Calculated properties

* Hf0.5Zr0.5O2 (polar orthorhombic Pca2₁) doped with Er on 6.25% of the cation sublattice and charge-balanced by vacancies on 1.56% of O sites, Hf15Zr15Er2O63 SQS (one configuration), (001) film strained biaxially by -2%, collective polarization reversal with role reversal of polar and spacer layers: r2SCAN+rVV10 (remark: not checked against measurements) barrier height for polarization switching 52.8 meV per formula unit, end-point energy difference of the switching path (final minus initial) at fixed dopant arrangement 22.0 meV per formula unit, half the switched polarization along c 54.8 μC/cm2
* ZrO2 (polar orthorhombic Pca2₁) doped with Be on 3.12% of the cation sublattice and charge-balanced by vacancies on 1.56% of O sites, (001) film with εxx = εyy = -2% in the film plane, one Zr31BeO63 SQS supercell, all polar units switched together via the tetragonal phase: LDA (remark: not checked against measurements) barrier height for polarization switching 13.6 meV per formula unit, end-point energy difference of the switching path (final minus initial) at fixed dopant arrangement 3.7 meV per formula unit, half the switched polarization along c 55.2 μC/cm2